PbCdSn2Te2Se2 (space group Pmmm) | PET-MAD-S 1.6 (machine-learned potential) (remark: doubtful: the cell and its end members may not have kept one structure) | energy of mixing from PbCdSn2Se4 and PbCdSn2Te4 in the Pmmm structure: 39.41 meV/atom
PbCdSn2Te3Se (space group Pmmm) | LDA (remark: doubtful: the cell and its end members may not have kept one structure) | energy of mixing from PbCdSn2Se4 and PbCdSn2Te4 in the Pmmm structure: 14.08 meV/atom